DFT results

With DFT (PBE), we obtain for Pd3Ni4 (R-3m) (spins ferromagnetic) a net magnetization of 0.51 μ_B/atom.
Calculations on Ba2VIrO6 (Fm-3m) with PBE+U yield a net magnetization of 0.00 μ_B/atom.
With PBE+U, we obtain for YMn2O4 (R-3m) a net magnetization of 1.29 μ_B/atom.
Calculations on ZrReS2Te2 (P-6m2) with PBE+D3(BJ) (remark: doubtful) yield a net magnetization of 0.00 μ_B/atom.
With PBE+U, we obtain for Ba2CrOF6 (Cc) a net magnetization of 0.20 μ_B/atom.
With PBE+U, we obtain for Eu2BN2I (P21/m) a net magnetization of 2.33 μ_B/atom.
Calculations on KTi2VF10 (Fdd2) with PBE+U yield a net magnetization of 0.29 μ_B/atom.
With r2SCAN meta-GGA, we obtain for WVSSe3 (P3m1) (on the lattice of WMoSSe3) a net magnetization of 0.16 μ_B/atom.
With PBE+U, we obtain for La4TiV2O12 (P1) a net magnetization of 0.00 μ_B/atom.
Calculations on WTi3O8 (C2/m) (+0.75% biaxial strain in the (010) plane) with DFT-LDA yield a net magnetization of 0.00 μ_B/atom.
With r2SCAN meta-GGA, we obtain for MnS2 (Pnnm) (+0.75% uniaxial strain along [100]) a net magnetization of 0.00 μ_B/atom.
With DFT (PBE), we obtain for TiCrN2 (P-3m1) (+1% biaxial strain in the (0001) plane) a net magnetization of 0.60 μ_B/atom.
With r2SCAN meta-GGA, we obtain for WMoIr2Co4 (Amm2) a net magnetization of 0.42 μ_B/atom.
With DFT (PBE), we obtain for a sheet of ZnFePBr (remark: not the ground state) a net magnetization of 0.71 μ_B/atom.
Calculations on V3Fe3Co2 (P-4m2) (+1% biaxial strain in the (001) plane, other dimensions held) with DFT (PBEsol) (remark: doubtful) yield a net magnetization of 1.04 μ_B/atom.
Calculations on CoPdPt2Ni4 (Pmmm) with TPSS yield a net magnetization of 0.72 μ_B/atom.